DFT results

Within r²SCAN, Sr3RhCmO6 in R-3c is found to have an electric field gradient Vzz at Sr of 4.41 ×10²¹ V/m², a strontium electric field gradient (EFG) asymmetry parameter of 0.97, a magnitude of CQ(Sr) of 32.5 MHz, a highest nuclear quadrupole resonance frequency of strontium of 4.98 MHz, an electric field gradient Vzz at Rh of 2.82 ×10²¹ V/m² and a rhodium electric field gradient (EFG) asymmetry parameter of 0.00.
the Sc-In-Sn compound Sc2InSn3 in I41/amd was studied in r²SCAN, where its imaginary part of the interband dielectric function at 3 eV equals 18 and its imaginary part of the interband dielectric function at 5 eV equals 9.6.
CeAlSi2 in P-3m1 was studied in r²SCAN, where its average volume of cerium atoms by Bader partitioning equals 21.5 Å^3, its average volume of aluminum atoms by Bader partitioning equals 8.3 Å^3 and its average volume of silicon atoms by Bader partitioning equals 26.8 Å^3.
Within r²SCAN, the Ni-Zn-Ga compound NiZn2Ga in P63/mmc is found to have a N(EF) of 0.24 per eV per atom.
Y2Sc3Ru2 in C2/m was studied in r²SCAN, where its worst-axis resistivity scaling figure of merit ρ0 × λ equals 29.5 ×10⁻¹⁶ Ω m².
Within r²SCAN+rVV10, Ba8AuO2 in C2/m is found to have a ΔEf of -1.2 eV per atom.
calcium rhodium gold antimonide (Ca2Rh4AuSb3) in P-4m2 was studied in r²SCAN, where its calculated E_gap with SO coupling equals 0.00 eV.
Within r²SCAN+rVV10, the Li-Ca-Bi compound LiCaBi in Pnma is found to have a B/G ratio of 1.29, a longitudinal speed of sound of 3.60 km/s, a transverse elastic wave velocity vt of 2.22 km/s, a vm of 2.45 km/s, a Debye temp. of 247 K and a theoretical minimum κL of 0.51 W/mK.
SrGe2B2O8 in Pnma was studied in r²SCAN+SOC, where its valence-band spin splitting Δv equals 0.00 meV, its coefficient α of the SOC-induced valence-band spin splitting equals 0.00 eV Å, its conduction band spin-splitting energy equals 0.00 meV and its conduction-band spin-splitting coefficient α equals 0.00 eV Å.
Within r²SCAN, LaCuIn6 in P4/mmm is found to have a bare Drude plasma energy of 4.24 eV, a minimum unscreened plasma energy over polarizations of 3.41 eV, a lowest plasmon energy of 11.62 eV, a Q_LSP (−ε′/ε″) at 633 nm of 0.19, a fraction of incident sunlight absorbed by an opaque specimen of 33 % and a visible light transmission (VLT) through a 10 nm film of 15 %.
Within r²SCAN, lanthanum palladium platinum phosphide (La2PdPt3P4) in P-4m2 is found to have a volume per atom of 18 A^3/atom.
ordered RuTe0.5Se1.5 in Pm was studied in r²SCAN+rVV10, where its ωp equals 0.96 eV, its root mean square (RMS) electron velocity on the Fermi surface equals 2.09 ×10⁵ m/s, its electrical resistivity times electron MFP equals 148 ×10⁻¹⁶ Ω m², its minimum plasma energy ħω_p equals 0.76 eV, its largest principal value of ωp equals 1.20 eV and its ρλ product along the best axis equals 111 ×10⁻¹⁶ Ω m².